First-principles data

We ran ωB97M-V//ωB97X-D3(BJ) on the gas-phase dissociative ionization e⁻ + Zr(NEt2) → Zr⁺ + NEt2 + 2 e⁻ (remark: not checked against measurements; a ground state's spin is unsure; an atom's spin-orbit lowering may be too small) and found that its thermochemical threshold Eth(0 K) is 9.93 eV. We ran r2SCAN ΔSCF on r2SCAN+rVV10 geometries on an N atom (in C3H9AlN; bonded to 3 C and Al) of reacted AlH3(NMe3) (split into C3H11AlN (on O and Ru) and H (on Ru)) on Ru(0001)-p(2×2)-O (θ = 1/4, hcp sites) (coverage = 0.99/nm2) (remark: not checked against measurements; other products may be lower; the hole is probably overscreened in this small cell) and found that its core-level N 1s binding-energy shift (relative to N bonded to 3 C and Al in gaseous AlH3(NMe3), after adding the adsorbate-free surface's work function) is 0.31 eV and its final-state (screening) part of the N 1s shift (relative to N bonded to 3 C and Al in gaseous AlH3(NMe3), after adding the adsorbate-free surface's work function) is -1.53 eV. We ran RPBE on rescaled r2SCAN geometries on a free-standing 0.65 nm diameter [100] nanowire of Ir (space group Fm3̄m) (9 atoms per unit cell) (remark: functionals differ widely on its moments; its moments gain little, and may vanish with more k-points) and found that its max. site magnetic moment is 0.13 μB, its minimum atomic magnetic moment m_min (negative when opposite to the largest moment) is -0.06 μB and its summed site magnetic moments Σm_i per 9-atom cell is 0.33 μB. When solid Ru(C14H20Si2) (C14H20Si2 has SMILES C[Si](C)(c1ccc[cH-]1)[Si](C)(C)[c-]1cccc1) (hypothetical molecular crystal, P21/c, primitive cell containing 4 f.u., structure prototype: the Os analog) is calculated with PBE0-D4//rev-vdW-DF2 (remark: the same calculation in rev-vdW-DF2 missed its lab check on differences between like compounds), the vibrationless sublimation energy Δ_subE at 0 K is 104.1 kJ mol⁻¹, the enthalpy of sublimation at 298 K, estimated as the static sublimation energy minus 2RT is 99.1 kJ mol⁻¹ and the D4 dispersion contribution to the static sublimation energy is 114.5 kJ mol⁻¹. We ran ωB97M-V//ωB97X-D3(BJ) on the bimolecular gas-phase addition step H₂ + MoOCl₃ → MoH(OH)Cl₃ (remark: not checked against measurements) and found that its Δ‡H at 298 K (doublet PES, referenced to separated reactants) is 160.6 kJ mol⁻¹. When La-doped wurtzite AlN with La on 8.33% of cation sites, filling adjacent (0001) planes one after another (Al₄₄La₄N₄₈ supercell, zero stress) is calculated with HSE06 on r2SCAN+rVV10 geometries (remark: this method missed its lab check), the theoretical band-gap energy (counting any defect levels) is 3.52 eV. We ran PBEsol on Pt on Al's site in α-Al2O3 (space group R-3c) (charge +1) and found that its d(Pt–O) for the 3 closest O atoms is 1.99 Å, its k_stretch(Pt–O) for the 3 nearest O atoms is 16.3 eV/Å², its d(Pt–O) for the 4th–6th nearest O atoms is 2.00 Å and its k_stretch(Pt–O) for the 4th–6th nearest O is 15.1 eV/Å². When the reaction Ti(N(CH3)2)2(NH2)Cl* → Ti(N(CH3)2)2(HCl)(NH)* on N/Ti-terminated TiN(100) is calculated with RPBE//rev-vdW-DF2 (remark: the top lies below the separated reactants or products), the activation energy from the adsorbed reactant is 2.12 eV. When a surface Mo atom (bonded to 10 Mo, and to B and Cl of the adsorbate; 0.1 Å above the adsorbate-free surface's top heavy atom; one of 2 alike) beside reacted BCl3 (split into BCl (on Mo) and 2 × Cl (on Mo)) on Mo(110) (clean surface) (coverage = 0.89/nm2) is calculated with RPBE ΔSCF on r2SCAN+rVV10 geometries (remark: its lab check passed, but had no case like this; other products may be lower), the EB(Mo 3d5/2) (EF = 0, calibrated to one experimental line) is 227.72 eV and the EB(Mo 3d5/2) − EB(substrate Mo 3d5/2) is -0.17 eV. When gold cluster (n = 2) on a bare WC(0001) substrate with an tungsten-terminated surface (before reaction with the surface) is calculated with RPBE (remark: the same calculation in r2SCAN+rVV10 missed its lab check), the energy of the heaped or upright form less the flat-lying form is 1.16 eV. When a surface W atom (bonded to 10 W, and to S of the adsorbate; 0.1 Å above the adsorbate-free surface's top heavy atom; one of 2 alike) beside intact adsorbed HexSH on W(110) (clean surface) (coverage = 0.88/nm2) is calculated with r2SCAN+rVV10 (remark: at best metastable, as a reacted form is lower), the shortest W–W bond length is 2.70 Å, the longest W–W bond length is 3.19 Å and the surface–adsorbate W–S bond length is 2.42 Å. We ran RPBE//rev-vdW-DF2 on the reaction Co(CH2CHCH2)(CO)3* → Co(CH2CHCH2)(CO)2* + CO* on Si-terminated CoSi2(111) (remark: an adsorbed state has a lower form, perhaps behind a barrier; the reactant is unbound in this method, so this means little) and found that its activation energy from the adsorbed reactant is 0.84 eV. We ran scalar-relativistic Hartree-Fock on a neutral Nb atom interacting with a neutral Au atom in vacuum (lowest potential curve found, separated-atom asymptote set to zero) (remark: not checked against measurements) and found that its interaction energy at a separation of 0.8 Å is 698.1 eV, its interaction energy at a separation of 0.9 Å is 420.2 eV, its interaction energy at a separation of 1 Å is 258.3 eV, its interaction energy at a separation of 1.1 Å is 161.9 eV, its interaction energy at a separation of 1.2 Å is 103.3 eV and its interaction energy at a separation of 1.3 Å is 66.87 eV. When an Y_Hf–V_O pair at the 180° domain wall lying in the (100) plane of the polar o-phase (Pca2₁) of HfO₂ (with the tetragonal pattern reversed and the polar layers in register, charge +1, defect at (0, 0, 0) and (-0.25, -0.25, 0.25) of the non-polar parent's cell, 3-fold O site, one defect per 51 Å² of wall) is calculated with r2SCAN+rVV10 (remark: not checked against measurements; the wall slides freely from some places; the wall is held partway through a step, so it depends on the defects' spacing; uncorrected for its images' field, which can attract the wall), the defect-to-DW binding energy (positive means attraction) is 1.137 eV. When interstitial N next to interstitial O in diamond cubic Si (space group Fd-3m) (charge 0, spin 1/2, about Cs symmetry, nucleus: Si with 1 N at 1.72 Å and 2 Si at 2.29 Å, with the most spin) is calculated with PBEsol on HSE06 geometries (remark: this charge is never the stable one; the isotropic part lacks core polarization), the isotropic HFCC of ²⁹Si is -130 MHz and the A_dip(²⁹Si) (A∥ = A_iso + 2A_dip) is -36.7 MHz. We ran PBEsol on Cu_5/α-cristobalite SiO₂(101) with 4.9 single Si–OH groups per nm² (lowest total energy among the structures sampled, no cluster-surface reaction) (remark: the same calculation in r2SCAN+rVV10 missed its lab check; may include a change of the surface itself; the flat form isn't level) and found that its energy per atom to break the cluster up completely into isolated adatoms on the surface is 1.57 eV, its E_(N−1) + E1 − EN (adsorbed clusters and isolated adatom) is 1.86 eV, its energy per atom above the bulk-metal reference is 1.90 eV, its E_bind per atom, free-atom reference (positive = stable) is 2.18 eV and its energy to split into supported clusters of 3 and 2 atoms is 1.59 eV. We ran ωB97M-V/SMD//B3LYP-D4 with 12 explicit outer waters on [SbCl₃(OH)₂]²⁻ dissolved in water (square pyramidal, singlet) (remark: a species often fell apart among outer waters) and found that its sum of IAO charges on the outer-shell water molecules is -0.48 e. When gaseous TaF3Cl2 (name: dichlorotrifluorotantalum) is calculated with ωB97M-V without VV10//ωB97X-D3(BJ) (remark: not checked against measurements), the mean static electronic polarizability ⟨α⟩ is 10.2 Å3. We ran ωB97M-V/SMD//B3LYP-D4 on the aqueous cleavage of the Ge-Ge bond of Ge(GeH3)(OH)2-GeH3 (a cluster model of germanium) by HF with HCl (3 additional explicit water molecules, 1 M preassociated etchant, associative pathway) (remark: this method missed its lab check) and found that its relative electronic energy of the pre-reactive complex (separated reactants set to zero) is -65.6 kJ mol⁻¹, its Eel(TS1) − Eel(separated reactants) for Ge–F bond formation with 3 H transfers is -47.1 kJ mol⁻¹, its electronic energy change from the separated reactants to the first intermediate (adduct) is -67.3 kJ mol⁻¹, its electronic energy of the second transition state relative to the separated reactants (Ge-Ge breaks and 2 H transfers) is 64.3 kJ/mol, its INT2 electronic energy relative to infinitely separated reactants (bond broken, new substituent on the central atom) is 61.0 kJ mol⁻¹ and its ΔE(TS3) vs. separated reactants (2 H transfers) is 70.1 kJ mol⁻¹. When the gas-phase dissociative ionization e⁻ + TiCl3(SMe) → TiCl3⁺ + SMe + 2 e⁻ is calculated with r2SCAN-D4//ωB97X-D3(BJ) (remark: not checked against measurements), the thermochemical threshold Eth(0 K) is 11.57 eV. We ran HSE06 on YCoAl₂ (space group Cmcm) (r2SCAN-relaxed structure, a < c < b) and found that its (ρ₀λ)_a, constant mean free path is 10.9 ×10⁻¹⁶ Ω m², its b-axis ρ₀λ figure of merit in the constant-mean-free-path approximation is 18.0 ×10⁻¹⁶ Ω m², its (ρ₀λ)_c, constant mean free path is 12.9 ×10⁻¹⁶ Ω m² and its resistivity × mean free path (constant MFP, based on direction-averaged conductivity) is 13.4 ×10⁻¹⁶ Ω m². When the aqueous cleavage of the Si-O bond of SiF3-OGe(OH)3 (a cluster model of SiGe's oxide) by HF (3 further explicit waters, etchant at 1 mol/L, associative path) is calculated with r2SCAN-D4/SMD//B3LYP-D4 (remark: this method missed its lab check), the G_rel of the reactant complex (RC) at 25 °C, with the infinitely separated reactants set to zero is 9.5 kJ mol⁻¹, the Gibbs free energy of the first transition state (Si-F bond formation) relative to the separated reactants at 25 °C is 22.5 kJ mol⁻¹, the ΔG for forming the first intermediate, an adduct, from the separate reactants at 25 °C is -14.0 kJ mol⁻¹, the ΔG(TS2, Si–O formation + H transfer) vs. separated reactants at 25 °C is 6.1 kJ mol⁻¹, the second-intermediate free energy referenced to the free reactants (adduct, 25 °C) is -8.1 kJ mol⁻¹ and the G_rel of the 3rd TS (H transfer, T = 25 °C, zero at separated reactants) is -8.4 kJ mol⁻¹. We ran r2SCAN on a Ga atom (neighbours O at 1.82, 1.90, 1.94 and 1.96 Å; H at 1.78 Å; nearest metal Zn at 3.11 Å; 1.78 Å from the defect) at interstitial H (charge 0; as H on metal; nearest metals Ga at 1.8 Å, Zn at 2.6 Å, Zn at 2.7 Å, Ga at 2.7 Å and In at 3.1 Å) in a-In–Ga–Zn–O with cation ratio In:Ga:Zn = 5:1:6 (remark: a learned potential made the glass; this form is never the stable one in HSE06) and found that its atomic s spin population ρs in the PAW sphere is -0.007 electrons, its on-site p spin magnetisation within the PAW radius is 0.001 electrons and its local d spin magnetization in the PAW sphere is 0.022 electrons. We ran r2SCAN+rVV10 on AlMe2(OiPr) adsorbed on bare monoclinic ZrO2(-111) (undissociated, 0.75 molecules/nm²) and found that its Q_Bader(adsorbate), net is 0.12 e and its vacuum level shift ΔE_vac due to adsorption is -0.37 eV. When the reaction Si-H + HF → Si-F + H2 of one molecule with one Si-H bond in a-Si:H with 10 at.% H (H₁₂Si₁₀₈ model) (at one 1.49 Å bond picked as typical, with the attacked Si bonded to 2 H and 2 Si, and the leaving H to 1 Si) is calculated with r2SCAN on r2SCAN+rVV10 geometries (remark: the same calculation in r2SCAN+rVV10 missed its lab check on reaction energies; a learned potential made the glass; some cells of the glass have a lower form), the ΔEr (free gas + empty glass → reacted glass + free gaseous byproduct, < 0 if favorable) is -0.96 eV. We ran HSE06 on O_i defect in amorphous In-Ga-Zn oxide, cation ratio In:Ga:Zn = 1:3:2 (peroxide site, bond lengths at q = 0: O(1)–Ga 1.87 Å, O(1)–Zn 2.05 Å, O(2)–Zn 2.07 Å, O(2)–In 2.14 Å) (remark: a learned potential made the glass; not checked against measurements, and a related check on crystals missed; a single hole may be bound too weakly; one site in one model; a lower form of another sort isn't counted) and found that its (−/0) defect level below the bottom of the conduction band is 0.59 eV, its (2−/−) defect level below the bottom of the conduction band is 1.79 eV, its acceptor ionization energy (−/0) is 2.35 eV and its (2−/−) defect level above the top of the valence band is 1.15 eV. We ran r2SCAN+rVV10 on wurtzite Al₀.₆₇Sc₀.₃₃N doped with 16.7% Y on the cation sites ((0001) layer biaxially strained by -2%, one Al₂₄Sc₁₆Y₈N₄₈ quasirandom cell, no configurational averaging) and found that its mean Z*⊥(N), perpendicular to c is -2.89 e and its mean Z*∥(N), parallel to c is -2.99 e. We ran r2SCAN+rVV10 on an adatom of Fe on free-standing monolayer phosphorene (remark: the same atoms are lower as another defect; such values missed their lab check) and found that its (0/+) defect level above the top of the valence band is 0.08 eV, its donor ionization energy (0/+) is 0.95 eV and its ε(+1/0) vs. vacuum is -5.11 eV. We ran r2SCAN+rVV10//rev-vdW-DF2 on the sublimation 2 Pr(C2H12B2N)3(s) → Pr2B12C12H72N6(g) (C2H12B2N has SMILES [BH3-][N+]([BH3-])(C)C) (P21/c chain phase, primitive cell of 4 formula units) (remark: the same calculation in rev-vdW-DF2 missed its lab check on differences between like compounds) and found that its vibrationless sublimation energy Δ_subE at 0 K is 187.6 kJ mol⁻¹ and its enthalpy of sublimation at 298 K, estimated as the static sublimation energy minus 2RT is 182.6 kJ mol⁻¹. We ran harmonic transition-state theory on RPBE//rev-vdW-DF2 on the reaction C2H6* → 2 CH3* on Cu(111) (remark: the reactant is unbound in this method, so this means little) and found that its log10(k1/s⁻¹), forward step, T = 200 °C is -21.2, its log10(k1/s⁻¹), forward step, T = 300 °C is -15.5 and its log10(k1/s⁻¹), forward step, T = 400 °C is -11.5. When gaseous InF2(C2H5) is calculated with RPBE//r2SCAN+rVV10 (remark: only r2SCAN+rVV10 has a lab check's verdict), the E(dimer) − 2E(monomer), per dimer is -1.43 eV. When the isolated neutral Sr–Sr diatomic system (lowest potential curve found, separated-atom asymptote set to zero) is calculated with scalar-relativistic ωB97M-V (remark: not checked against measurements), the interaction energy at a separation of 0.7 Å is 725.8 eV, the interaction energy at a separation of 0.8 Å is 463.0 eV, the interaction energy at a separation of 0.9 Å is 307.7 eV, the interaction energy at a separation of 1 Å is 209.0 eV, the interaction energy at a separation of 1.1 Å is 145.0 eV and the interaction energy at a separation of 1.2 Å is 101.6 eV.